Simulation summary

| compound | symmetry | system | theory | remark | result |
|---|---|---|---|---|---|
| diamond(100)-(2×1), with one H on each dimer atom, after replacing 15.8 H per nm² by Br | - | 1.01 nm² cell | r2SCAN+rVV10 | a rebuilt layer, which a real surface needn't reach | nbb,broken per simulation cell 20 |
| second transition state in the aqueous cleavage of the Si-N bond of Si(CH2SiH3)(OH)2-NHSiH3 (a cluster model of SiCN) by HF with HCl | - | 3 further explicit waters, etchant at 1 mol/L, its parts already together, associative path; at this point: Si-N breaks | ωB97M-V/SMD//B3LYP-D4 | - | Si–N(leaving group) Wiberg bond index 0.17; central Si atomic charge (IAO) 1.84 e; IAO charge on the leaving N -0.99 e |
| clean hexagonal La₂O₃(0001) | - | surface O atom (bonded to H and 3 La; 0.5 Å above the adsorbate-free surface's top heavy atom) beside reacted HF (split into F (on La) and H (on O)), coverage 0.83 per nm² | PBEsol ΔSCF on r2SCAN+rVV10 geometries | its lab check passed, but had no case like this; other products may be lower; a little less sure, as it converged slowly | EB(O 1s) (adsorbate-free surface E_vac = 0, calibrated to one experimental line) 535.91 eV |
| W segregant at the N-terminated Cu(111)/WC-type TaN(0001) coincidence interface | - | one solute atom per 0.66 nm², matched at 4:3 surface cells, rotated by 30°, TaN strained by -0.6% and -0.6% | DFT (r2SCAN) | not checked against measurements; an idealized interface, with no sites tried inside the TaN; the two sides sheared, so it depends on the coverage | ΔE_seg for the most stable segregation site, bulk Cu substitutional reference (negative = attractive) -2.30 eV |
| o-HfO₂ | Pca2₁, no. 29 | Al–Sc complex (Al_{Hf}–Sc_{Hf}), charge -1, spin 1/2, about C1 symmetry, nucleus: Al with 6 O at 1.91 to 2.03 Å, part of the defect, 1.91 Å from the atom with the most spin | r2SCAN on HSE06 geometries | this charge is never the stable one; the electron may be partly the host's own; the isotropic part lacks core polarization | isotropic ²⁷Al HFCC -27.8 MHz; ²⁷Al anisotropic hyperfine constant b (A∥ = a + 2b) 0.87 MHz |
| Mg_Ni substitution at the CSL Σ9 (221)[11̄0] symmetric tilt boundary in NiAl (CsCl structure) | - | substituting for Ni 1.3 Å from the boundary plane, one solute atom per 0.74 nm² | DFT (r2SCAN) | not checked against measurements | solute segregation energy, referenced to a substitutional site in bulk NiAl (negative values favour segregation) -0.59 eV |
| α-cristobalite SiO₂ (101) bearing 2.4 Me3SiO groups/nm² and 2.4 OH/nm² | - | reaction O-H* + InMe3 → O-InMe2* + CH4 (first ligand exchange), 1.63 nm² cell | transition-state theory on HSE06-D3(BJ)//r2SCAN+rVV10 with a ωB97M-V cluster correction | r2SCAN+rVV10 missed its lab check on barriers | log10 k for the surface reaction of the adsorbed reactant (k in s⁻¹, 300 °C) 5.5; log10 k for the surface reaction of the adsorbed reactant (k in s⁻¹, 400 °C) 6.5 |
| wurtzite-phase GaN in which phosphorus occupies 4.17% of the anion positions | - | stress-free, Ga48P2N46 cell, uniform polarization reversal through the layered hexagonal structure | DFT (LDA) | not checked against measurements | polarization reversal barrier 505.2 meV per formula unit; E_reversed − E_initial (dopants fixed in place) 0.0 meV per formula unit; spontaneous polarisation along c, taken as half the switched charge 134.0 μC cm⁻² |
| InAs | F4̄3m, no. 216 | in biaxial tension in (100), equal strains in the plane, free along its normal | DFT (r2SCAN) | - | minimum phonon frequency over q-points commensurate with a small supercell at a biaxial strain of 18% (excluding acoustic modes at Γ, imaginary given as negative) 1.03 THz |
| NH* → H* + N* on Ir(100) | - | - | rev-vdW-DF2 | this method missed its lab check | Ea from the adsorbed reactant 1.15 eV |
| SiHI2 adsorbed on Ni/Si-terminated NiSi(111) precovered with 1.9 (EtCp) per nm² | - | 1.54 nm² cell | rev-vdW-DF2 | - | total net Bader charge summed over the adsorbate atoms -0.32 e; change in surface work function after adsorption 0.34 eV; largest harmonic frequency of the adsorbed species 2110 1/cm |
| Si₂N₂O | - | struck N lattice atom, sinoite structure, axes c < b < a, bonded to 3 Si, 200-atom cell at 0 K, kicked about 3° off [100], 59° from pointing at a bonded neighbour, on a line that passes 1.1 Å from the O atom 2.5 Å ahead, one trajectory after a recoil of 18.8 eV | PBEsol on r2SCAN geometries | not checked against measurements | E_stored (relaxed defect configuration) 9.60 eV |
| Zn substituting for Ti at the (131) twin boundary in C54 TiSi2 | - | 1.37 solute atoms per nm², with a the shortest axis and c the longest | RPBE | not checked against measurements | E_seg at the most stable site vs. the same site type in bulk TiSi₂ (negative if bound) -0.63 eV |
| sixfold-coordinated site on GaF₃(011̄2) | - | ligand transfer F* + SiCl2(CH3)2 → Cl* + SiFCl(CH3)2, which hands Cl to a top Ga atom (originally bonded to 6 F), 2.01 nm² cell | HSE06-D3(BJ)//r2SCAN+rVV10 | not checked against measurements | reactant adsorption energy before reaction (negative means binding) -0.99 eV; energy change of reaction, separated reactants to products after desorption -0.68 eV; reaction energy with products still adsorbed, relative to the separated reactants -1.83 eV; desorption energy (E_des) of the gas-phase product 1.14 eV |
| CH3OH adsorbed on Ru(0001) precovered with 1.3 hfac per nm² | - | 1.59 nm² cell, hfac: hexafluoroacetylacetonate | RPBE//rev-vdW-DF2 | the same calculation in rev-vdW-DF2 missed its lab check on clean surfaces | Ead (negative = bound) -0.32 eV |
| cubic rocksalt (B1) Zn₀.₆₇Mg₀.₃₃O doped with gallium on 8.33% of the cation sites, charge-balanced by vacancies on 4.17% of the cation sites | - | stress-free, one quasi-random Zn26Mg16Ga4O48 cell | r2SCAN+rVV10 | the same calculation in HSE06 missed its lab check | calculated band-gap energy (counting any defect levels) 2.36 eV |
| ordered Hf₀.₅Zr₀.₅O₂ | Pc, no. 7 | Ta–vacancy complex (Ta_{Hf}–V_{Zr}), polar orthorhombic phase, Hf and Zr in alternate (001) planes, charge -3, atom: O with 1 Ta at 1.83 Å and 1 Hf at 2.09 Å, 1.8 Å from the defect | DFT (r2SCAN) | - | ground-state Bader charge of O -1.15 e; O Bader charge variation ΔQ with respect to the perfect lattice 0.17 e |
| 4H-SiC | P63mc | C on Si's site next to F on C's site, 4H polytype, charge -3, on the Si site with 4 C at 1.89 to 1.90 Å, atom: F with 1 C at 1.42 Å, part of the defect | r2SCAN ΔSCF | such values missed their lab check, which had only other elements | F 1s core-level binding energy shift relative to substitutional F on the C site in charge state +1 -4.23 eV; initial-state contribution to the F 1s core-level shift relative to substitutional F on the C site in charge state +1 -4.08 eV; core-hole screening contribution to the F 1s binding-energy shift with respect to substitutional F_C with charge +1 -0.15 eV |
| gaseous TiF4(thf) | - | name: tetrafluoro(tetrahydrofuran)titanium | G0W0@ωB97X-D3(BJ)//ωB97X-D3(BJ) | not checked against measurements | IE of occupied level 13, numbered from the top with degenerate levels merged 16.6 eV; IE of occupied level 14, numbered from the top with degenerate levels merged 17.9 eV; IE of occupied level 15, numbered from the top with degenerate levels merged 18.2 eV; IE of occupied level 16, numbered from the top with degenerate levels merged 20.6 eV; IE of occupied level 17, numbered from the top with degenerate levels merged 21.0 eV; IE of occupied level 18, numbered from the top with degenerate levels merged 24.8 eV |
| zinc blende CdTe | - | Ge dopant on a Cd site, net spin 0 μB at charge +2 and 1 μB at charge +1 | DFT (r2SCAN) | such barriers missed their lab check, and real ones can be far lower | Marcus barrier for conduction-band electron capture by the +2 charge state 0.29 eV; classical barrier for hole capture at charge state +1 (configuration-coordinate diagram) 0.00 eV; nonradiative hole capture barrier in the Marcus approximation, charge state +1 before capture 0.01 eV |
| Sn at the Rh/TiN coincidence phase boundary with (111) planes facing each other and N-terminated TiN | - | one solute atom per 1.00 nm², matched at 16:13 surface cells, rotated by 13.9°, TiN strained by -0.4% and -0.4% | DFT (r2SCAN) | this method missed its lab check; an idealized interface, with no sites tried inside the TiN; the host has moments that may be an artifact | Rice-Wang ΔW_sep per solute, solute retained on the cleaved Rh surface (< 0 embrittling) -1.25 eV; ΔW_sep per unit area, solute staying with the Rh slab on separation -0.20 J m⁻² |
| Ru₂Al₃ | I4/mmm, no. 139 | neutral vacancy on the Ru sublattice, rich limits set by the pure elements or spontaneous vacancies, ignoring other compounds | optB86b-vdW on r2SCAN geometries | not checked against measurements | defect formation energy (Ru-rich) 2.38 eV; defect formation energy (Al-rich) 0.71 eV |
| single W adatom at a close-packed step of V(110) | - | - | transition-state theory on r2SCAN+rVV10 with PBEsol's prefactor | this method missed its lab check on barriers; the adatom is metastable, as it's lower once it enters or rearranges the surface | k_terrace per path for hopping (T = 25 °C) 1.1e+07 s⁻¹; k_terrace per path for hopping (T = 100 °C) 1.2e+08 s⁻¹; k_terrace per path for hopping (T = 250 °C) 1.8e+09 s⁻¹; k_terrace per path for hopping (T = 400 °C) 8.2e+09 s⁻¹ |
| elementary step RhCl(CO)₂* + Si* → Rh(CO)₂* + SiCl* on Rh(100) | - | - | rev-vdW-DF2 | this method missed its lab check; a lower path, on which other bonds change too, may exist | ΔE‡ from the separately adsorbed reactants 0.82 eV |
| Cu | Fm3̄m, no. 225 | ordered alloy with Al substituting for 1 of 16 Cu atoms, neutral Cu15Al cell of symmetry Im-3m, in tension along [110], other stresses relaxed | DFT (r2SCAN) | - | interatomic distance for the most elongated Cu–Cu neighbor pair under 7.5% tensile strain 2.744 Å; interatomic distance for the most elongated Cu–Cu neighbor pair under 8.1% tensile strain 2.762 Å; interatomic distance for the most elongated Cu–Cu neighbor pair under 8.8% tensile strain 2.780 Å; interatomic distance for the most elongated Cu–Cu neighbor pair under 10% tensile strain 2.818 Å |
| the gas-phase ligand exchange Ir(acac)(CO)2 + TiCl4 → IrCl(CO)2 + Ti(acac)Cl3 | - | acac: acetylacetonate | transition-state theory with Eckart tunneling on PW6B95-D3(BJ)//ωB97X-D3(BJ) | not checked against measurements | log₁₀[k∞(100 °C)/(cm³ molec⁻¹ s⁻¹)] -18.3; log₁₀[k∞(200 °C)/(cm³ molec⁻¹ s⁻¹)] -17.7; log₁₀[k∞(300 °C)/(cm³ molec⁻¹ s⁻¹)] -17.2; log₁₀[k∞(400 °C)/(cm³ molec⁻¹ s⁻¹)] -16.9 |
| initially bare Pd(100), after adsorbing 3.3 Cl per nm² | - | reaction HCl(g) → Cl(surface) + 1/2 H2(g), 1.21 nm² cell | r2SCAN+rVV10 | this method missed its lab check; its electronic state is in doubt; r2SCAN+rVV10's magnetism here may be an artefact | average ΔE of reaction over the coverage range from zero to the present coverage -1.44 eV |
| Si(100)-(2×1), with one H on each dimer atom | - | etch step (*Si)SiI3 + I2(g) → *SiI + SiI4(g) (I2 breaking the last Si-Si back bond; once the site has reacted with 2 HI), 1.18 nm² cell | rev-vdW-DF2//r2SCAN+rVV10 | not checked against measurements; may include the relief of strain in an etched pit | ΣE(isolated products) − ΣE(isolated reactants) -1.26 eV |
| amorphous In-Ga-O with In:Ga = 3:1 | - | O atom (bonded to 4 In at 2.12 to 2.29 Å), defect-free, quenched sample 8 | HSE06 on r2SCAN geometries | such values missed their lab check; a learned potential made the glass | NQCC C_Q for ¹⁷O 2.55 MHz |
| [WO₂F₂(OH)₂]²⁻/[WO₂F₂(OH)₂]³⁻ redox couple in water | - | - | PBE0-D3(BJ)/SMD//B3LYP-D4 with 12 explicit outer waters | the method's mean absolute error on like measurements is 0.19 V; a structure keeps a stray imaginary mode | E°_red (vs. SHE) -1.49 V |
| normal Si–Si bond plus one extra F atom near the interface of SiO₂ with strain-relaxed Si₀.₅Ge₀.₅(001) | - | 0.7 Å into the Si0.5Ge0.5 from interface 2 | hybrid DFT (HSE06) | one site in one model; the passivant doesn't stay bonded at the defect; not checked against measurements | F binding energy Eb (free-atom reference, positive if bound, EF at Si₀.₅Ge₀.₅ midgap) 3.64 eV; F removal energy referenced to the free atom at EF = Ev + Eg of Si₀.₅Ge₀.₅ (positive if bound) 4.10 eV |
| Pca2₁ HfO₂ with 12.5% Sc on cation sites, compensated by vacancies on 3.12% of O sites | - | (111) film at -2% biaxial strain, one quasi-random Hf28Sc4O62 cell, uniform polarization reversal with the polar and spacer layers swapping roles | r2SCAN+rVV10 | - | volume per cation at the transition state 32.95 Å³; calculated band-gap energy (at the transition state) 3.64 eV |